{"formula": "InGa₂N₃", "sg": "Cc", "xc": "DFT-r2SCAN", "density [g/cm³]": 6.46, "energy above competing phases [meV/atom]": 37, "cohesive energy [eV/atom]": 4.15}
{"formula": "K2Cu3Se3", "sg": "P4/nmm", "xc": "r2SCAN+rVV10", "density [g/cm³]": 4.90, "energy above competing phases [meV/atom]": 57, "cohesive energy [eV/atom]": 3.46, "states at Fermi level [per eV per atom]": 0.49}
{"formula": "Mg₂Pt₃O₈", "sg": "R-3m", "xc": "DFT-r2SCAN", "density [g/cm³]": 8.29, "energy above competing phases [meV/atom]": 27, "cohesive energy [eV/atom]": 4.67}
{"formula": "K₂Co₄AsTe₃", "sg": "Amm2", "xc": "DFT-r2SCAN", "density [g/cm³]": 5.32, "energy above competing phases [meV/atom]": 139, "cohesive energy [eV/atom]": 3.37, "states at Fermi level [per eV per atom]": 0.17}
{"formula": "ZrMnCo2As2", "sg": "I-42d", "xc": "DFT-r2SCAN", "density [g/cm³]": 7.38, "energy above competing phases [meV/atom]": 93, "cohesive energy [eV/atom]": 4.54, "states at Fermi level [per eV per atom]": 0.41}
{"formula": "CsI₂Cl₅", "sg": "P2₁", "xc": "r2SCAN+rVV10", "density [g/cm³]": 3.44, "cohesive energy [eV/atom]": 2.14}
{"formula": "SrC₆H", "sg": "P-6m2", "xc": "DFT-r2SCAN", "density [g/cm³]": 3.13, "energy above competing phases [meV/atom]": -5, "cohesive energy [eV/atom]": 6.39, "states at Fermi level [per eV per atom]": 0.21}
{"formula": "ZnMoO₂", "sg": "P4₂/mmc", "xc": "r2SCAN+U", "density [g/cm³]": 6.14, "energy above competing phases [meV/atom]": 148}
{"formula": "CuAu₂TaTe₄", "sg": "P-42m", "xc": "DFT-r2SCAN", "density [g/cm³]": 8.12, "energy above competing phases [meV/atom]": -4, "cohesive energy [eV/atom]": 3.76}
{"formula": "YMgIn₃SnN₆", "sg": "P3", "xc": "DFT-r2SCAN", "density [g/cm³]": 5.93, "cohesive energy [eV/atom]": 4.25}
{"formula": "AgGaGeSiP4", "sg": "I-4", "xc": "DFT-r2SCAN", "density [g/cm³]": 4.16, "energy above competing phases [meV/atom]": 9, "cohesive energy [eV/atom]": 3.68}
{"formula": "Fe₃Ni", "sg": "R-3m", "xc": "DFT-r2SCAN", "density [g/cm³]": 8.16, "energy above competing phases [meV/atom]": 20, "cohesive energy [eV/atom]": 4.71, "states at Fermi level [per eV per atom]": 0.52}